[r2SCAN meta-GGA] La2ScCrS6 [P2_1/c]: electrons per atom (filled shells, La 5d) = 1.7, electrons per atom (filled shells, La 4f) = 0.2, band centre from the valence band top (filled shells, La 4f) = -1.57 eV, electrons per atom (filled shells, Sc 3d) = 1.6, electrons per atom (filled shells, Cr 3d) = 4.7, band centre from the valence band top (filled shells, Cr 3d) = -2.11 eV